Relaxed structures from a DFT study of an N vacancy near the interface of Si3N4 on the polar faces of GaN

They can include metastable forms and reference structures, such as a clean host or a free molecule. Learned potentials proposed many of the starting structures, and made any amorphous part.

A periodic cell (Ga75H21N145Si50, net moment 1 μB), relaxed in r2SCAN:
291
Lattice="11.4786 0 0 -0.4415 11.4701 0 -0.2932 -0.2245 23.9293" pbc="T T T"
H 7.243 10.279 0.019
N 10.156 1.21 0.46
N 0.041 6.609 0.554
N 9.171 4.394 0.678
N 1.682 0.416 0.846
N 6.99 1.957 0.792
N 3.83 2.705 0.83
N 6.129 4.973 0.763
N 2.167 8.844 0.832
N 10.538 9.618 0.784
N 4.303 11.083 0.768
N 0.751 3.536 0.854
N 3.05 5.762 0.857
N 8.302 7.345 0.928
N 5.261 8.069 0.892
N 7.414 10.389 1.008
Ga 8.735 2.487 1.251
Ga 10.135 7.824 1.346
Ga 9.229 10.953 1.322
Ga 6.527 0.263 1.44
Ga 3.371 0.892 1.445
Ga 0.397 1.651 1.378
Ga 5.685 3.162 1.399
Ga 10.942 4.857 1.418
Ga 4.745 6.25 1.411
Ga 1.786 7.018 1.374
Ga 0.84 10.167 1.388
Ga 2.577 4.072 1.464
Ga 7.841 5.55 1.46
Ga 3.916 9.334 1.486
Ga 6.995 8.602 1.559
N 0.354 1.727 3.349
N 8.795 2.495 3.27
N 10.964 4.822 3.339
N 10.106 7.836 3.31
N 9.219 10.925 3.3
N 6.533 0.188 3.396
N 3.474 0.939 3.4
N 5.651 3.252 3.363
N 2.568 3.993 3.407
N 7.873 5.541 3.38
N 4.811 6.308 3.381
N 1.693 7.08 3.355
N 3.909 9.357 3.407
N 0.814 10.112 3.363
N 7.001 8.603 3.463
Ga 1.684 0.439 3.99
Ga 10.087 1.226 3.995
Ga 7.01 1.988 3.955
Ga 3.9 2.725 4.025
Ga 0.801 3.5 3.998
Ga 9.208 4.258 3.983
Ga 6.099 5.021 4.017
Ga 3.023 5.796 3.986
Ga -0.053 6.592 4.016
Ga 8.351 7.326 4.016
Ga 2.123 8.853 4.022
Ga 10.531 9.636 3.976
Ga 7.453 10.418 4.005
Ga 5.227 8.075 4.055
Ga 4.344 11.15 4.052
N 7.007 1.983 5.928
N 9.215 4.269 5.935
N 3.023 5.799 5.949
N 10.53 9.641 5.936
N 1.69 0.45 5.962
N 10.092 1.217 5.958
N 3.903 2.738 5.976
N 0.81 3.505 5.954
N 6.115 5.028 5.96
N -0.064 6.577 5.963
N 8.345 7.339 5.957
N 5.227 8.09 5.99
N 2.132 8.87 5.97
N 7.454 10.409 5.958
N 4.344 11.154 5.997
Ga 6.561 0.205 6.597
Ga 3.448 0.961 6.621
Ga 0.381 1.726 6.622
Ga 8.763 2.488 6.586
Ga 5.674 3.239 6.591
Ga 2.578 4.018 6.601
Ga 10.981 4.783 6.591
Ga 7.885 5.548 6.564
Ga 4.785 6.294 6.6
Ga 1.714 7.08 6.594
Ga 10.105 7.872 6.601
Ga 7.005 8.619 6.576
Ga 3.897 9.366 6.612
Ga 0.811 10.145 6.621
Ga 9.217 10.905 6.609
N 8.762 2.496 8.539
N 5.67 3.237 8.543
N 10.997 4.789 8.543
N 7.883 5.565 8.502
N 4.792 6.287 8.547
N 1.722 7.086 8.536
N 7.001 8.625 8.52
N 6.551 0.194 8.559
N 3.449 0.966 8.576
N 0.393 1.726 8.596
N 2.581 4.017 8.56
N 10.114 7.902 8.55
N 3.897 9.354 8.552
N 0.821 10.146 8.593
N 9.218 10.906 8.57
Ga 9.209 4.301 9.128
Ga -0.049 6.599 9.139
Ga 8.34 7.354 9.122
Ga 5.239 8.08 9.142
Ga 10.09 1.226 9.192
Ga 6.995 1.979 9.188
Ga 3.902 2.749 9.218
Ga 0.837 3.512 9.242
Ga 6.132 5.017 9.16
Ga 3.018 5.799 9.201
Ga 2.139 8.857 9.223
Ga 7.447 10.396 9.186
Ga 4.322 11.14 9.174
Ga 1.711 0.441 9.283
Ga 10.55 9.677 9.285
N 8.357 7.381 11.037
N 10.069 1.244 11.131
N 9.205 4.345 11.052
N 6.148 4.989 11.113
N 3.013 5.803 11.148
N -0.05 6.636 11.059
N 5.256 8.046 11.079
N 4.282 11.096 11.11
N 6.997 1.966 11.157
N 3.903 2.759 11.173
N 0.834 3.528 11.241
N 2.153 8.834 11.18
N 7.434 10.398 11.154
N 1.724 0.43 11.265
N 10.561 9.743 11.319
Ga 6.48 0.159 11.711
Ga 8.78 2.567 11.691
Ga 10.969 4.87 11.654
Ga 7.878 5.629 11.715
Ga 4.803 6.253 11.714
Ga 10.104 7.898 11.739
Ga 7.01 8.59 11.703
Ga 3.941 9.285 11.748
Ga 5.673 3.223 11.781
Ga 1.683 7.053 11.818
Ga 3.495 0.966 11.864
Ga 0.356 1.711 11.852
Ga 2.61 4.053 11.925
Ga 9.133 11.002 11.864
Ga 0.936 10.107 12.012
H 3.77 1.128 13.446
H 0.21 1.511 13.388
N 6.102 0 13.543
N 8.96 2.952 13.541
N 10.805 5.204 13.589
N 8.093 5.785 13.631
N 5.02 6.106 13.616
N 10.02 7.82 13.64
N 7.004 8.289 13.595
N 1.417 7.13 13.741
N 4.075 8.688 13.738
N 2.953 4.274 13.8
N 9.031 -0.008 13.924
N 5.576 3.143 13.877
H -0.01 4.529 14.003
N 1.575 9.822 13.957
H 6.547 3.392 14.103
Si 9.158 4.575 14.07
H 4.279 9.627 14.115
Si 8.422 7.425 14.155
Si 5.515 7.617 14.194
Si -0.196 6.833 14.28
H 0.448 2.641 14.447
Si 4.552 4.654 14.372
Si 2.397 8.345 14.474
H 9.323 10.963 14.476
Si 5.598 1.335 14.572
Si 6.962 11.181 14.607
Si 8.838 1.713 14.699
N 0.544 3.389 15.14
N 7.259 1.381 15.265
Si 2.165 3.902 15.26
Si 0.908 10.597 15.259
N 1.519 0.807 15.504
N 9.196 4.318 15.735
N 10.683 10.624 15.701
N 4.66 0.471 15.902
N 10.094 1.817 15.901
N 3.343 2.746 15.869
N 5.724 7.666 15.904
N 8.5 7.871 15.865
N 6.604 10.192 15.924
N -0.364 6.777 16.039
N 4.682 4.839 16.112
Si 10.604 3.44 16.153
N 2.817 8.051 16.154
Si -0.102 0.792 16.288
Si 3.016 1.176 16.288
H 9.051 5.113 16.342
N 1.935 5.246 16.38
Si 7.069 8.612 16.438
Si 9.838 7.589 16.913
Si 4.388 7.958 16.868
N 1.327 10.047 16.901
Si 5.286 10.884 16.915
H 6.371 2.103 17.045
Si 4.478 3.358 17.02
Si 3.419 5.421 17.206
Si 0.494 5.694 17.171
Si -0.323 10.196 17.323
N 4.27 9.592 17.518
N 11.026 4.17 17.611
Si 2.525 9.16 17.624
N 5.652 2.377 17.721
H 6.826 6.197 17.791
N 2.604 1.354 17.94
N -0.132 0.32 18.012
N 10.398 8.88 17.976
N 9.436 6.438 18.103
N 4.062 6.737 18.07
N 7.154 8.822 18.142
N 6.889 0.166 18.166
N 3.406 4.034 18.234
H 2.105 0.589 18.372
H 8.663 1.994 18.623
N 0.709 6.549 18.69
Si 7.923 6.032 18.756
Si 7.43 10.412 18.866
Si 2.559 2.74 18.95
Si 9.876 3.841 18.968
Si 5.929 1.309 19.137
N 9.545 2.151 19.107
N 8.185 4.402 19.192
N 2.104 8.804 19.318
Si 10.373 0.68 19.432
Si 10.595 6.461 19.408
N 9.038 10.647 19.501
Si 6.591 8.203 19.703
Si 10.174 9.264 19.677
Si 4.277 6.512 19.815
N 4.979 0.008 19.932
N 1.085 2.872 19.904
Si 1.845 7.079 19.993
N 10.638 4.879 20.091
N 3.64 2.382 20.213
N 5.332 5.004 20.175
N 7.53 6.889 20.229
N 4.978 8.064 20.21
N 6.276 2.55 20.346
N 6.69 9.837 20.304
Si 7.018 4.098 20.398
N 9.966 7.734 20.356
N 2.148 0.271 20.503
Si 0.755 4.453 20.578
Si 1.756 10.012 20.568
Si 4.779 3.459 20.738
N 0.017 9.825 20.668
Si 3.756 0.784 20.788
Si 4.826 9.809 20.776
Si 1.102 1.512 21.066
N 10.963 0.878 21.164
H -0.348 10.623 21.198
Si 8.722 7.372 21.48
H 0.377 8.135 21.477
N 0.834 7.221 21.568
N 3.18 9.861 21.656
Si 7.28 10.117 21.916
N 7.344 4.332 22.139
N 8.348 0.3 22.159
N 0.667 4.739 22.305
N 8.219 8.759 22.303
N 4.476 3.675 22.423
N 9.543 6.03 22.393
N 5.554 10.179 22.391
H 7.549 0.824 22.536
N 4.076 0.941 22.467
Si 9.788 1.232 22.515
N 1.648 2.258 22.534
N 10.083 2.991 22.535
H 5.488 6.142 22.59
Si -0.154 6.198 22.667
Si 8.95 4.387 22.825
Si 5.77 4.734 22.942
Si 4.06 10.827 22.943
Si 3.411 2.406 23.033
Si 0.342 3.279 23.069
H 1.931 8.614 23.739
H 10.175 9.382 23.692
H 7.956 7.263 23.845
H 5.008 7.896 23.802

A periodic cell (Ga75H21N145Si50, net moment 1 μB), relaxed in r2SCAN:
291
Lattice="11.4786 0 0 -0.4415 11.4701 0 -0.2932 -0.2245 23.9293" pbc="T T T"
H 7.297 10.225 0.023
N 10.159 1.179 0.473
N 0.034 6.573 0.641
N 9.167 4.364 0.703
N 6.994 1.932 0.789
N 3.835 2.677 0.84
N 6.14 4.952 0.75
N 2.163 8.812 0.847
N 10.542 9.589 0.813
N 4.303 11.052 0.757
N 1.683 0.385 0.856
N 0.747 3.503 0.888
N 3.047 5.735 0.862
N 5.262 8.043 0.892
N 8.295 7.316 0.98
N 7.418 10.362 1.015
Ga 8.737 2.451 1.268
Ga 9.23 10.931 1.344
Ga 6.524 0.235 1.428
Ga 3.375 0.863 1.449
Ga 0.399 1.618 1.398
Ga 5.688 3.138 1.397
Ga 4.747 6.223 1.407
Ga 1.796 6.992 1.412
Ga 10.13 7.8 1.399
Ga 0.849 10.141 1.416
Ga 2.579 4.043 1.476
Ga 10.939 4.817 1.462
Ga 7.836 5.516 1.491
Ga 3.916 9.31 1.487
Ga 6.984 8.584 1.584
N 8.795 2.475 3.28
N 10.103 7.819 3.343
N 9.219 10.906 3.314
N 6.532 0.169 3.388
N 3.475 0.919 3.402
N 0.355 1.705 3.363
N 5.654 3.235 3.36
N 2.569 3.974 3.415
N 10.961 4.798 3.372
N 7.872 5.518 3.403
N 4.813 6.288 3.379
N 1.697 7.06 3.379
N 3.909 9.338 3.408
N 0.816 10.091 3.381
N 6.997 8.587 3.481
Ga 1.688 0.42 4.002
Ga 10.088 1.208 4.008
Ga 7.007 1.968 3.959
Ga 3.903 2.705 4.028
Ga 0.805 3.477 4.015
Ga 9.205 4.235 4.005
Ga 6.095 5.001 4.028
Ga 3.029 5.774 3.999
Ga -0.051 6.572 4.037
Ga 8.344 7.308 4.036
Ga 2.127 8.836 4.036
Ga 10.531 9.622 3.998
Ga 7.45 10.405 4.015
Ga 5.222 8.055 4.063
Ga 4.346 11.132 4.054
N 7.005 1.972 5.929
N 9.214 4.258 5.948
N 10.529 9.632 5.948
N 1.691 0.439 5.968
N 10.092 1.207 5.965
N 3.903 2.726 5.976
N 0.812 3.493 5.964
N 6.112 5.017 5.965
N 3.025 5.785 5.956
N -0.064 6.565 5.976
N 8.342 7.328 5.97
N 5.225 8.077 5.993
N 2.133 8.858 5.978
N 7.452 10.4 5.962
N 4.344 11.144 5.996
Ga 6.558 0.196 6.602
Ga 3.449 0.951 6.625
Ga 0.382 1.715 6.63
Ga 8.76 2.476 6.592
Ga 5.671 3.229 6.597
Ga 2.58 4.006 6.61
Ga 10.982 4.771 6.601
Ga 7.88 5.537 6.573
Ga 4.784 6.284 6.61
Ga 1.717 7.068 6.602
Ga 10.104 7.862 6.61
Ga 7.001 8.611 6.582
Ga 3.897 9.357 6.616
Ga 0.812 10.135 6.629
Ga 9.214 10.896 6.617
N 8.76 2.494 8.538
N 5.665 3.237 8.544
N 10.998 4.785 8.546
N 7.879 5.562 8.505
N 1.726 7.081 8.537
N 6.997 8.625 8.521
N 3.896 9.353 8.55
N 6.547 0.196 8.56
N 3.447 0.966 8.575
N 0.392 1.723 8.595
N 2.581 4.014 8.564
N 4.79 6.285 8.552
N 10.114 7.899 8.552
N 0.821 10.142 8.593
N 9.215 10.904 8.57
Ga 9.209 4.3 9.126
Ga -0.046 6.597 9.138
Ga 8.338 7.353 9.119
Ga 5.235 8.079 9.145
Ga 10.09 1.224 9.191
Ga 6.993 1.984 9.186
Ga 3.899 2.748 9.227
Ga 0.839 3.508 9.246
Ga 6.128 5.016 9.166
Ga 3.018 5.795 9.211
Ga 2.14 8.853 9.223
Ga 7.443 10.398 9.186
Ga 4.316 11.139 9.174
Ga 1.709 0.438 9.283
Ga 10.549 9.677 9.285
N 9.207 4.354 11.045
N 8.354 7.388 11.03
N 10.068 1.25 11.123
N 6.995 1.986 11.147
N 6.144 4.997 11.115
N -0.044 6.641 11.051
N 5.25 8.052 11.076
N 4.271 11.102 11.104
N 3.898 2.766 11.18
N 0.835 3.53 11.239
N 3.014 5.805 11.154
N 2.156 8.834 11.172
N 7.426 10.411 11.151
N 1.715 0.432 11.252
N 10.558 9.75 11.307
Ga 10.974 4.875 11.645
Ga 6.468 0.182 11.687
Ga 8.782 2.574 11.68
Ga 7.878 5.635 11.708
Ga 4.802 6.262 11.721
Ga 10.108 7.903 11.72
Ga 7.005 8.6 11.69
Ga 5.666 3.235 11.784
Ga 1.686 7.059 11.822
Ga 3.938 9.293 11.751
Ga 3.48 0.969 11.871
Ga 0.354 1.714 11.85
Ga 2.604 4.059 11.941
Ga 9.131 11.011 11.856
Ga 0.938 10.108 12
H 3.687 1.135 13.442
H 0.211 1.523 13.385
N 6.085 0.088 13.513
N 8.985 2.965 13.521
N 10.821 5.214 13.572
N 8.104 5.789 13.62
N 5.018 6.123 13.622
N 10.028 7.825 13.612
N 7.005 8.292 13.573
N 1.424 7.14 13.745
N 4.084 8.708 13.736
N 2.929 4.316 13.819
N 9.032 0.026 13.898
N 5.558 3.181 13.882
N 1.58 9.83 13.919
H 0.001 4.539 13.997
Si 9.181 4.584 14.046
H 6.526 3.444 14.107
Si 8.429 7.436 14.122
H 4.282 9.645 14.121
Si 5.522 7.632 14.195
Si -0.193 6.844 14.267
Si 4.527 4.685 14.385
H 0.48 2.659 14.464
Si 2.406 8.354 14.481
H 9.304 10.98 14.465
Si 6.955 11.255 14.55
Si 5.606 1.398 14.578
Si 8.856 1.743 14.691
N 0.549 3.416 15.149
N 7.27 1.436 15.247
Si 0.89 10.613 15.205
Si 2.155 3.952 15.294
N 1.504 0.823 15.48
N 9.228 4.324 15.708
N 10.668 10.629 15.678
N 8.507 7.925 15.808
N 6.579 10.253 15.831
N 4.66 0.527 15.887
N 10.099 1.823 15.906
N 3.312 2.772 15.88
N 5.757 7.694 15.902
N -0.391 6.784 16.019
N 4.638 4.855 16.121
Si 10.617 3.442 16.156
N 2.841 8.037 16.159
Si -0.104 0.784 16.284
Si 2.991 1.198 16.28
H 9.128 5.15 16.278
Si 7.091 8.705 16.346
N 1.904 5.281 16.448
N 1.329 10.03 16.792
Si 9.809 7.602 16.877
Si 4.407 7.96 16.866
Si 5.298 10.922 16.863
Si 4.444 3.373 17.031
H 7.085 5.494 16.955
H 6.366 2.166 17.097
Si 0.434 5.733 17.201
Si 3.4 5.444 17.259
Si -0.296 10.17 17.292
N 4.312 9.619 17.448
N 11.009 4.166 17.626
Si 2.551 9.236 17.597
N 5.621 2.411 17.753
N 2.579 1.369 17.938
N -0.099 0.295 18.002
N 9.311 6.423 18.011
N 10.363 8.881 17.954
N 7.246 9.021 18.018
N 6.891 0.228 18.132
N 4.144 6.715 18.101
Si 7.767 5.742 18.227
N 3.396 4.043 18.263
H 2.116 0.589 18.382
H 8.719 1.932 18.597
N 0.482 6.627 18.7
Si 7.476 10.529 18.832
Si 2.56 2.747 18.973
Si 9.877 3.793 18.967
Si 5.898 1.28 19.134
N 9.578 2.11 19.117
N 8.169 4.312 19.095
N 2.13 8.998 19.201
N 6.814 6.695 19.255
Si 10.436 0.667 19.439
Si 10.375 6.404 19.374
Si 6.579 8.339 19.445
N 9.067 10.683 19.508
Si 5.101 6.441 19.562
Si 10.109 9.255 19.633
N 4.954 -0.046 19.907
N 1.109 2.923 19.961
N 10.538 4.853 20.132
Si 1.605 6.671 20.129
N 3.668 2.318 20.198
N 5.43 4.821 20.17
N 5.038 8.097 20.195
N 6.766 9.861 20.25
N 9.636 7.709 20.284
N 6.332 2.43 20.39
Si 7.067 3.991 20.356
N 2.095 0.26 20.514
Si 1.72 9.983 20.487
Si 0.724 4.516 20.611
N -0.041 9.725 20.666
Si 3.724 0.709 20.78
Si 4.833 3.33 20.773
Si 4.752 9.756 20.753
Si 1.103 1.523 21.091
N 10.975 0.866 21.188
H -0.396 10.512 21.221
H 0.309 8.159 21.548
N 3.141 9.856 21.644
N 0.646 7.197 21.65
Si 8.933 7.479 21.784
Si 7.216 10.141 21.883
N 7.382 4.306 22.108
N 8.343 0.277 22.183
N 5.527 10.155 22.349
N 4.51 3.619 22.436
N 0.612 4.718 22.362
N 8.125 8.754 22.393
N 4.06 0.91 22.46
Si 9.792 1.202 22.522
N 9.536 6.038 22.514
H 5.506 6.097 22.549
H 7.558 0.81 22.579
N 1.653 2.25 22.566
N 10.076 2.96 22.564
Si -0.16 6.165 22.784
Si 8.947 4.332 22.859
Si 5.793 4.696 22.926
Si 4.03 10.793 22.926
Si 3.412 2.372 23.044
Si 0.337 3.25 23.104
H 10.227 9.38 23.723
H 5.013 7.88 23.802
H 1.92 8.583 23.754
H 7.907 7.204 23.903

A periodic cell (Ga75H21N145Si50, charge +1), relaxed in r2SCAN:
291
Lattice="11.4786 0 0 -0.4415 11.4701 0 -0.2932 -0.2245 23.9293" pbc="T T T"
H 7.309 10.239 0.025
N 10.178 1.208 0.459
N 0.065 6.604 0.602
N 9.19 4.382 0.696
N 1.701 0.405 0.838
N 7.011 1.943 0.78
N 3.852 2.687 0.838
N 0.778 3.542 0.849
N 6.158 4.961 0.751
N 3.07 5.755 0.848
N 2.182 8.834 0.848
N 10.56 9.612 0.807
N 4.32 11.063 0.765
N 5.283 8.058 0.895
N 8.315 7.329 0.973
N 7.437 10.378 1.014
Ga 8.749 2.469 1.273
Ga 9.248 10.953 1.343
Ga 6.545 0.25 1.438
Ga 0.424 1.65 1.378
Ga 5.707 3.147 1.404
Ga 10.964 4.839 1.448
Ga 4.766 6.239 1.413
Ga 1.82 7.01 1.41
Ga 10.15 7.821 1.391
Ga 0.865 10.164 1.417
Ga 3.387 0.876 1.457
Ga 2.605 4.065 1.473
Ga 7.854 5.53 1.492
Ga 3.936 9.319 1.499
Ga 7.004 8.598 1.588
N 0.37 1.723 3.345
N 8.807 2.487 3.276
N 10.118 7.831 3.333
N 9.233 10.921 3.31
N 6.545 0.181 3.391
N 3.486 0.93 3.403
N 5.667 3.244 3.361
N 2.583 3.987 3.409
N 10.977 4.813 3.356
N 7.885 5.529 3.4
N 4.826 6.299 3.38
N 1.71 7.072 3.373
N 3.923 9.348 3.414
N 0.829 10.107 3.378
N 7.011 8.598 3.482
Ga 1.697 0.436 4.004
Ga 10.105 1.222 4.004
Ga 7.02 1.979 3.966
Ga 3.914 2.716 4.03
Ga 0.819 3.491 4.011
Ga 9.22 4.247 4.002
Ga 6.108 5.011 4.03
Ga 3.041 5.787 4.002
Ga -0.038 6.584 4.035
Ga 8.359 7.318 4.036
Ga 2.138 8.848 4.038
Ga 10.544 9.634 3.997
Ga 7.464 10.416 4.019
Ga 5.236 8.065 4.068
Ga 4.357 11.143 4.06
N 7.013 1.978 5.932
N 9.223 4.263 5.944
N 10.537 9.638 5.947
N 1.696 0.447 5.968
N 10.101 1.214 5.961
N 3.91 2.732 5.977
N 0.819 3.498 5.96
N 6.119 5.022 5.965
N 3.031 5.792 5.957
N -0.057 6.571 5.973
N 8.35 7.334 5.969
N 5.231 8.083 5.996
N 2.138 8.865 5.979
N 7.46 10.406 5.964
N 4.35 11.149 6
Ga 6.564 0.201 6.605
Ga 3.454 0.957 6.628
Ga 0.388 1.721 6.632
Ga 8.768 2.481 6.592
Ga 5.678 3.234 6.598
Ga 2.586 4.011 6.609
Ga 10.989 4.776 6.599
Ga 7.888 5.542 6.571
Ga 4.791 6.289 6.611
Ga 1.723 7.075 6.604
Ga 10.111 7.868 6.61
Ga 7.008 8.616 6.583
Ga 3.902 9.362 6.62
Ga 0.818 10.142 6.631
Ga 9.222 10.902 6.617
N 8.762 2.492 8.54
N 5.667 3.236 8.546
N 10.998 4.783 8.546
N 7.881 5.561 8.504
N 1.726 7.084 8.542
N 6.996 8.624 8.523
N 6.547 0.194 8.563
N 3.447 0.966 8.581
N 0.394 1.721 8.6
N 2.582 4.014 8.564
N 4.791 6.285 8.553
N 10.114 7.9 8.555
N 3.894 9.353 8.555
N 0.823 10.144 8.598
N 9.216 10.904 8.573
Ga 9.209 4.297 9.125
Ga -0.047 6.596 9.136
Ga 8.336 7.352 9.118
Ga 5.234 8.079 9.146
Ga 10.09 1.223 9.194
Ga 6.993 1.981 9.186
Ga 3.9 2.748 9.226
Ga 0.839 3.506 9.245
Ga 6.129 5.015 9.163
Ga 3.018 5.794 9.208
Ga 2.138 8.855 9.23
Ga 7.443 10.396 9.186
Ga 4.316 11.138 9.176
Ga 1.71 0.438 9.291
Ga 10.55 9.678 9.283
N 9.2 4.343 11.046
N 8.343 7.383 11.03
N 10.065 1.241 11.131
N 6.139 4.992 11.114
N -0.051 6.633 11.052
N 5.239 8.048 11.082
N 4.265 11.096 11.109
N 6.988 1.975 11.151
N 3.894 2.761 11.183
N 0.829 3.521 11.24
N 3.009 5.798 11.153
N 2.146 8.832 11.19
N 7.42 10.402 11.154
N 1.717 0.426 11.275
N 10.555 9.746 11.313
Ga 10.966 4.866 11.637
Ga 6.464 0.172 11.691
Ga 8.774 2.563 11.68
Ga 7.872 5.627 11.703
Ga 4.797 6.255 11.717
Ga 10.097 7.897 11.708
Ga 6.993 8.593 11.692
Ga 5.665 3.23 11.782
Ga 1.68 7.048 11.817
Ga 3.931 9.287 11.756
Ga 3.486 0.968 11.871
Ga 0.348 1.708 11.857
Ga 2.597 4.053 11.934
Ga 9.123 11 11.854
Ga 0.927 10.102 12.015
H 0.207 1.514 13.395
N 6.059 0.051 13.515
H 3.746 1.151 13.458
N 8.964 2.943 13.527
N 10.805 5.195 13.568
N 8.091 5.776 13.62
N 5.005 6.107 13.621
N 10.009 7.817 13.6
N 6.981 8.279 13.579
N 1.411 7.111 13.743
N 2.916 4.294 13.818
N 4.065 8.678 13.763
N 9 0 13.917
N 5.544 3.166 13.884
H -0.009 4.527 13.986
Si 9.163 4.565 14.042
N 1.575 9.793 13.984
H 6.512 3.419 14.117
Si 8.41 7.424 14.111
H 4.258 9.62 14.14
Si -0.216 6.83 14.242
Si 5.505 7.611 14.202
H 0.458 2.641 14.444
Si 4.516 4.668 14.376
Si 2.391 8.312 14.489
H 9.275 10.952 14.47
Si 5.558 1.367 14.56
Si 6.917 11.231 14.566
Si 8.822 1.718 14.693
N 7.232 1.413 15.247
N 0.54 3.377 15.153
Si 2.145 3.922 15.287
Si 0.902 10.563 15.28
N 1.509 0.773 15.522
N 9.215 4.306 15.706
N 10.673 10.601 15.706
N 8.483 7.928 15.796
N 6.51 10.222 15.842
N 4.625 0.481 15.905
N 10.078 1.797 15.907
N 3.315 2.751 15.878
N 5.736 7.665 15.923
N -0.418 6.78 15.991
Si 10.599 3.416 16.147
N 4.624 4.854 16.116
N 2.813 7.978 16.19
Si -0.114 0.771 16.282
Si 2.992 1.181 16.297
H 9.136 5.139 16.27
Si 7.067 8.691 16.35
N 1.885 5.252 16.448
Si 9.783 7.601 16.853
Si 4.394 7.919 16.889
N 1.298 9.98 16.932
Si 5.239 10.881 16.888
Si 4.457 3.365 17.016
H 7.054 5.39 16.956
H 6.355 2.121 17.073
Si 0.4 5.719 17.152
Si 3.382 5.417 17.253
Si -0.353 10.172 17.327
N 4.248 9.562 17.529
N 11 4.162 17.609
Si 2.501 9.086 17.64
N 5.63 2.4 17.74
N 2.569 1.36 17.949
N -0.126 0.303 18.013
N 9.272 6.413 17.973
N 10.291 8.885 17.957
N 7.234 9.017 18.023
N 6.853 0.202 18.129
N 4.092 6.688 18.141
Si 7.75 5.702 18.205
N 3.419 4.027 18.257
H 2.055 0.599 18.367
H 8.716 1.979 18.62
N 0.399 6.68 18.608
Si 7.447 10.526 18.833
Si 2.59 2.741 18.965
Si 9.915 3.806 18.977
Si 5.889 1.278 19.129
N 9.582 2.132 19.134
N 8.212 4.333 19.139
N 6.799 6.683 19.204
Si 10.32 6.422 19.331
Si 10.417 0.681 19.444
Si 6.578 8.321 19.443
N 2.051 8.682 19.357
N 9.033 10.703 19.521
Si 5.121 6.411 19.56
Si 10.051 9.266 19.629
N 4.955 -0.071 19.913
N 1.16 2.981 19.954
Si 1.47 7.03 19.958
N 10.619 4.9 20.099
N 3.701 2.295 20.183
N 5.451 4.802 20.169
N 5.043 8.068 20.213
N 9.598 7.714 20.265
N 6.751 9.848 20.26
N 6.355 2.416 20.385
Si 7.094 3.977 20.375
N 2.106 0.233 20.509
Si 0.815 4.606 20.565
N -0.072 9.765 20.632
Si 1.707 9.956 20.581
Si 3.736 0.696 20.782
Si 4.857 3.312 20.775
Si 4.799 9.748 20.768
Si 1.123 1.545 21.074
H -0.416 10.594 21.139
N 10.993 0.889 21.173
N 0.621 7.303 21.585
H 0.199 8.236 21.571
N 3.152 9.837 21.656
Si 8.937 7.486 21.788
Si 7.237 10.161 21.889
N 7.404 4.307 22.114
N 8.364 0.299 22.178
N 0.697 4.784 22.307
N 4.533 3.612 22.431
N 8.149 8.775 22.391
N 5.542 10.162 22.36
N 4.063 0.904 22.457
Si 9.816 1.234 22.528
N 1.681 2.273 22.54
N 10.124 3.003 22.538
N 9.572 6.049 22.485
H 5.521 6.092 22.539
H 7.584 0.823 22.599
Si -0.122 6.207 22.748
Si 8.974 4.348 22.861
Si 5.81 4.695 22.934
Si 4.05 10.801 22.945
Si 3.433 2.374 23.048
Si 0.384 3.306 23.064
H 10.246 9.408 23.717
H 5.031 7.892 23.805
H 1.946 8.609 23.756
H 7.914 7.217 23.898
